DFT results

- Ba12Cr10O25(BO3)2 (space group R3, #146): r²SCAN+U density 5.55 g/cc, decomposition energy ΔE_d (compound minus competing phases) 28 meV/atom
- LiAlSi2O6 (space group P21212): r2SCAN density 2.42 g/cc, decomposition energy ΔE_d (compound minus competing phases) 8 meV/atom, cohesive energy (E_coh) 6.18 eV per atom; vs experimental value: LiAlSi2O6 (α-spodumene, C2/c): density 3.2 g/cm³ (approximate value)